First-principles data

AlBN2 (Pmc21) (at 2 GPa) was studied in DFT (PBEsol) (remark: without LO-TO splitting), where its highest-frequency Γ mode without LO–TO splitting equals 1015 1/cm.

Within rVV10, Pt4S2Se5Te (P3m1) (+1.5% biaxial strain in the (0001) plane) (remark: without LO-TO splitting) is found to have a highest-frequency Γ mode without LO–TO splitting of 275 1/cm.

Within r2SCAN meta-GGA, Cs2KRbTe2 (P-4m2) (remark: without LO-TO splitting) is found to have a highest-frequency Γ mode without LO–TO splitting of 91 1/cm.

IrNi5 (Cmmm) was studied in DFT (PBEsol) (remark: without LO-TO splitting), where its highest-frequency Γ mode without LO–TO splitting equals 281 1/cm.